According to ωB97M-V//ωB97X-D3(BJ), the gas-phase dissociative ionization e⁻ + 4-CF3C6H4NH2 → C7H4F3⁺ (SMILES FC(F)(F)c1cc[c]cc1) + NH2 + 2 e⁻ (parent molecule: 4-(trifluoromethyl)aniline) has a thermochemical threshold at 0 K of 13.12 eV.
According to ωB97M-V//r2SCAN+rVV10, XeF2 on the chlorinated monoclinic HfO2(-111) slab, terminal Cl at 2.3 nm⁻² and bridging Cl at 6.9 nm⁻² (coverage 0.76 per nm², reacted: split into Xe (unbound) and 2 × F (on Hf), 2 Xe-F bonds opened) (remark: not checked against measurements; other products may be lower) has an adsorption energy of the reacted state relative to the gas-phase molecule (negative if exothermic) of -3.69 eV.
According to rev-vdW-DF2 on r2SCAN+rVV10 geometries, one Ne atom in low-density amorphous SiO2 (bottleneck of one cell, ring = 8 Si + 8 O, d(bottleneck center–nearest atom) = 2.29 Å in the unperturbed host, guest–host d_min = 2.51 Å for Ne···O) (remark: not checked against measurements; the glass is a bond-switching model) has a permeation barrier (highest point on the lowest-barrier path through the glass, relative to the free gas) of 0.25 eV and an ETS − E_min for diffusion (TS: highest point of the easiest path through the glass, min: lowest-energy site) of 0.32 eV.
At the B2GP-PLYP-D3(BJ)//ωB97X-D3(BJ) level, the gas-phase dissociation ZnH(OEt) → ZnH + OEt (remark: not checked against measurements; a structure keeps a stray imaginary mode) shows a bond strength (BDE, 0 K) of 3.75 eV.